Calculated properties

compound & space group & system & method & result \\
\hline
Co2NiSi3P6 & C2 & +2.4% biaxial strain in the (010) plane, other dimensions held & PBEsol & density of states N(E) averaged over approximately EF ± 0.4 eV 0.505 states/eV per atom; ΔE vs. the undeformed cell 15.52 meV per atom; average in-plane stress (tensile positive) 6.037 GPa \\
PdTe₅ & P2/m & - & HISS+SOC & density of states N(E) averaged over approximately EF ± 0.4 eV 0.285 states/eV per atom \\
W₃Ta & R3̄m & - & HISS & density of states N(E) averaged over approximately EF ± 0.4 eV 0.317 states/eV per atom \\
Ce₄Mn₄SiGe₃ & I4mm & - & HSEsol & density of states N(E) averaged over approximately EF ± 0.4 eV 0.724 states/eV per atom; enthalpy of mixing ΔH_mix from the P4/nmm end members CeMnSi and CeMnGe 1.003 meV per atom \\
MnP-type IrSi & Pnma & - & HSEsol & density of states N(E) averaged over approximately EF ± 0.4 eV 0.279 states/eV per atom \\
WZr₃Se₄Te₄ & P3m1 & fixed WMo₃Se₄Te₄ cell & rVV10 & density of states N(E) averaged over approximately EF ± 0.4 eV 0.677 states/eV per atom \\
Ba₂Pd₂Ag & C2/m & - & vdW-DF-cx & density of states N(E) averaged over approximately EF ± 0.4 eV 0.480 states/eV per atom \\
Ti₂Mo₂S₅Te₃ & P3m1 & ε = +2.25% along [11̄00], all other strain components zero & r2SCAN+D3(BJ)-ATM & density of states N(E) averaged over approximately EF ± 0.4 eV 0.374 states/eV per atom; ΔE vs. the undeformed cell 3.799 meV per atom; uniaxial normal stress (compression negative) 2.757 GPa \\
Fe₂NiZnN & P4/mmm & - & optB86b-vdW & density of states N(E) averaged over approximately EF ± 0.4 eV 0.828 states/eV per atom; spin polarisation near the Fermi level -30.43 %; largest on-site spin moment 2.000 μB \\
Ir2SnGeSe8 & P-1 & - & LDA & density of states N(E) averaged over approximately EF ± 0.4 eV 0.610 states/eV per atom \\
Y₂Hf₂RuIr₃ & I4mm & - & PBEsol & density of states N(E) averaged over approximately EF ± 0.4 eV 0.489 states/eV per atom; modulus of rigidity (Hill average) 59.74 GPa; Young's modulus (Voigt–Reuss–Hill average) 160.3 GPa; largest normal-mode wavenumber at the simulation cell's Brillouin-zone center 209.0 cm-1; enthalpy of mixing ΔH_mix from the P4/mmm end members YHfIr₂ and YHfRu₂ -19.25 meV per atom; VRH Poisson's ratio 0.342 \\
TiNb5W2Al4 & I4mm & - & r2SCAN & density of states N(E) averaged over approximately EF ± 0.4 eV 0.680 states/eV per atom; largest normal-mode wavenumber at the simulation cell's Brillouin-zone center 336.1 cm-1; enthalpy of mixing ΔH_mix from the P4/mmm end members Ti₃WAl₂ and Nb₃WAl₂ -2.476 meV per atom \\
Ti₄NiZn & P4/mmm & - & LDA & density of states N(E) averaged over approximately EF ± 0.4 eV 0.893 states/eV per atom \\
B2Al4N5As & P3m1 & - & HSE06 & density of states N(E) averaged over approximately EF ± 0.4 eV 0.061 states/eV per atom \\
Sn₃Ge₂Pb₇ & Cm & - & r2SCAN+rVV10 & density of states N(E) averaged over approximately EF ± 0.4 eV 0.217 states/eV per atom \\
Mg₄ZnCd₃Hg₄ & P4̄3m & fixed Mg₄ZnCd₃In₄ cell & HSE06 & density of states N(E) averaged over approximately EF ± 0.4 eV 0.349 states/eV per atom \\